DFT results

α-cristobalite SiO2(101) with 4.9 single silanols per nm², band of the Si-O stretch of OH bonded to Si (mixed with the bend of OH bonded to Si; motion of the slab's own bonds; 3 modes per cell) at the reacting site before the step O-H* + SiMe2(NMe2)2 → O-SiMe2(NMe2)* + HNMe2, 1.6 nm² cell by r2SCAN+rVV10 (remark: not checked against measurements) => I<sub>IR</sub> per cell (E ⊥ surface) 300 km/mol
Si(110):H with one H on every atop site, band of the bend of SiH bonded to three Si (2 modes per cell) at the reacting site before the step Si-H* + HfCl4 → Si-HfCl3* + HCl, 1.3 nm² surface cell by r2SCAN+rVV10 (remark: not checked against measurements; this method's intensities are noisy on Si and Ge, and weak ones by twofold or more) => I<sub>IR</sub> per cell (E ⊥ surface) 1.4 km/mol